rhombohedral RuSc6LiI12 in R-3 by r2SCAN+rVV10 → magnetic moment per atom 0.0 μ_B/atom
rhombohedral Sn2AsTe in R-3m, (0001) slab by r2SCAN+rVV10 → WF 5.2 eV
Sr3SnO5 in Imma by r2SCAN → ΔHf -2.7 eV atom⁻¹
tetragonal CuNi2Si in P4/mmm by r2SCAN → calculated energy band gap 0.0 eV
monoclinic Nb25Ti24Ge23 in Pm by r2SCAN → magnetic moment per atom 0.0 μ_B/atom
trigonal MgTm4C2S2Br2 in P-3m1 by r2SCAN+rVV10 → shear modulus G 37 GPa, modulus of elasticity in tension 92 GPa
monoclinic TaCuO3 in C2/m by r2SCAN+U+rVV10 → density 7.08 g/cc, energy above the convex hull of competing phases 55 meV atom⁻¹
orthorhombic Al2MgSiP4 in Pmn2_1 by r2SCAN → ΔHf -0.6 eV atom⁻¹
SrHf7O15 in P-1 by r2SCAN → ΔHf -3.7 eV atom⁻¹
triclinic TcIn14MgO24 in P1 by r2SCAN → incompressibility 168 GPa
orthorhombic AgK2Sb in Cmcm by r2SCAN+rVV10 → magnetic moment per atom 0.0 μ_B/atom
tetragonal HfGeBi in P4/nmm by r2SCAN → incompressibility 98 GPa